First-principles data

formula, space group, case, theory, remark, result, measured
ZrRu3C, Pm-3m, -, r2SCAN, -, electron–phonon coupling constant times mean square phonon energy in r2SCAN 136 meV²; α²F-weighted log-average phonon energy from r2SCAN 22.9 meV, -
Zn3SeS2, Cc, -, r2SCAN, -, TDDFT absorption depth at 30.4 nm 43.8 nm; TDDFT absorption depth at 58.4 nm 15.8 nm; reflectance at a wavelength of 30.4 nm from time-dependent density functional theory 0.28 %; reflectance at a wavelength of 58.4 nm from time-dependent density functional theory 6.6 %, -
Cs8KAu4, I4/m, -, r2SCAN, the magnetic order is undecided, largest local moment 0.04 Bohr magnetons; magnetic polarization J 0.02 T; unsigned degree of spin polarisation at E_F 1 %, -
La3HgO2, C2/m, -, r2SCAN, the magnetic order is undecided, largest local moment 0.12 Bohr magnetons; magnetic polarization J 0.00 T; unsigned degree of spin polarisation at E_F 66 %, -
cobalt chromite spinel, -, (100) slab, r2SCAN, -, work function 4.29 eV, -
MoNi3, Pmmn, "(011) surface, no spin", r2SCAN, -, surface energy γ 2.76 J/m², -
Sr2CuCoN2, Pmmm, -, r2SCAN, -, mass density 5.27 g/cc; energy relative to competing phases 24 meV per atom; energy of cohesion 4.18 eV per atom, -
K5V3F14, P4/mnc, -, r2SCAN+U, the magnetic order is undecided, largest local moment 1.55 Bohr magnetons; magnetic polarization J 0.00 T; magnetic energy difference ΔE = E_other − E_FM (lowest-energy other order) -3 meV per magnetic atom, "ordered moment = 0.8 μB (chiolite type, single crystal, for V, 4.2 K, V(1) site, approximate, antiparallel to V(2), neutron diffraction), saturation moment per atom = 0.0977 μB (chiolite type)"
CdSbO3, R3, -, HSE06, -, calculated smallest direct gap 3.09 eV, -
CoZr2Se4, C2/m, -, r2SCAN, -, ρ × λ 29.1 10⁻¹⁶ Ω m²; resistivity–mean free path product along the most favorable axis 20.5 10⁻¹⁶ Ω m²; product of bulk resistivity and mean free path along the least favourable axis 104.1 10⁻¹⁶ Ω m²; net transport spin polarization along the majority-spin direction 0.00 %, -
LaGeSi, Imma, -, r2SCAN, -, V/N 22.9 A^3/atom, -
Pt6Si5, P2_1/m, (103) slab, r2SCAN, -, work function 4.85 eV, -
ScInTe3, Cmc2_1, -, HSE06+D3, -, V/N 30.9 A^3/atom, -
Mg4CdSe5, I-4, "temperature: 600, bands: hse06, carriers: electrons, doping: 19", strained cells' stresses (r2SCAN+rVV10), -, longitudinal modulus used as AMSET input 73 GPa, -
Mg5NiO6, C2/m, -, r2SCAN, -, min. optical phonon freq. (Γ point) 236 cm^-1, -
ScCu3Al2, P6_3/mmc, -, isotropic Eliashberg theory in r2SCAN, -, "superconducting critical temperature T_c (isotropic Migdal–Eliashberg, r2SCAN, with any spin–orbit coupling correction) 0.0 K", -